ωB97M-V//ωB97X-D3(BJ) gives gaseous TiClI (name: chloroiodotitanium) (remark: a ground state's spin is unsure) a Ti 3d share of the extra electron's orbital in the relaxed anion of 94 % and a root-mean-square radius of the extra electron's orbital in the relaxed anion of 1.2 Å. ωB97M-V//ωB97X-D3(BJ) predicts that gaseous Ti(OMe)4 (name: tetramethoxotitanium) has a Ti 3d share of the extra electron's orbital in the relaxed anion of 82 %, a O 2p share of the extra electron's orbital in the relaxed anion of 7 %, a share of the extra electron's orbital in the relaxed anion that lies outside the free atoms' occupied shells of 8 % and a root-mean-square radius of the extra electron's orbital in the relaxed anion of 1.2 Å.